Computed values

According to ωB97X-D3(BJ), the gas-phase formation of Sc(SiHCl2)Br2 and HBr from ScBr3 and SiH2Cl2 by silylation (remark: a species has a lower isomer; an atom bridges the metal and another atom in the product) has a Sc-Si bond length in the first product (bond formed by the reaction) of 2.61 angstrom, a MBO of the newly formed Sc–Si bond in product 1 of 0.73 and a Hirshfeld partial charge on the Sc atom of the first product of 0.43 e.